DFT results

[ωB97X-D3(BJ)] gaseous TeF6, name: tellurium hexafluoride: center–ligand internuclear distance R(Te–F) = 1.831 Å, smallest F–Te–F bond angle = 90 degrees, widest angle at tellurium between two Te–F bonds = 180 degrees